Calculated properties

We ran PET-MAD-S 1.6 (machine-learned potential) on ScInN2 (space group R-3m) (on the lattice of YScN2) (remark: without LO-TO splitting) and found that its top zone-centre optical mode is 539 cm⁻¹.